Q: What does r²SCAN give for a Si dangling bond (backed by two Si and one O) with added H near the interface of Al-doped HfO2/SiO2 on Si(001) (0.5 Å deep in Si, interface 4, bottom Si(001)/SiO2 interface) (remark: one site in one model; a lower structure may be missing; the same calculation in HSE06 missed its lab check)?
A: The hydrogen binding energy at εF = ε_VBM(Si), taking interstitial H at a depth of 6.5 Å in Si as the reference (positive when binding is favourable) is 2.36 eV, the BE vs. interstitial H at depth 6.5 Å in Si (EF at Si midgap, positive = bound) is 2.74 eV and the BE vs. interstitial H at depth 6.5 Å in Si (EF at Si CB edge, positive = bound) is 2.71 eV.

Task: estimate the HSE06 on r²SCAN geometries result for a Ga atom (bonded to 4 O and 1 H; to 4 O without the defect; 1.79 Å from the defect) at an O vacancy holding one H (charge -1; as H on metal; the missing O was bonded to 3 Ga; nearest metals Ga at 1.8 Å, Ga at 1.8 Å, Ga at 2.5 Å, Ga at 3.4 Å and Ga at 3.7 Å) in Ga-Zn-O in the amorphous phase (Ga:Zn at. ratio 5:1) (remark: such values missed their lab check; a learned potential made the glass; metals trap two of the electrons).
Answer: quadrupole interaction constant C_Q of the ⁷¹Ga nucleus 19.1 MHz

Task: estimate the rev-vdW-DF2 result for inward O diffusion at stepped Ir(211) (O overlayer of areal density 15.1 nm⁻² (11 atoms per cell), most weakly held atom penetrating from its optimal site no more than 2.15 Å beneath the surface to its optimal site 2.15 to 4.3 Å beneath it, remainder left adsorbed) (remark: not checked against measurements).
Answer: overall ΔE‡ (no ZPE correction) 3.77 eV, ZPE correction to the activation energy -0.05 eV and frequency prefactor evaluated at 300 °C 1.3e+13 s⁻¹

Q: What does HSE06 give for an O vacancy near the interface of amorphous La2O3 on amorphous HfO2 (3.5 Å into the amorphous La2O3 from interface 1, at a site bonded to 4 La) (remark: one site in one model)?
A: The net magnetic moment (spin only) in charge state 0 is 0.00 Bohr magnetons, the minimum La–La distance across the vacancy (q = 0) is 3.70 Å and the Hirshfeld spin population of the most spin-polarized atom, La, charge state 0 is 0.20 Bohr magnetons.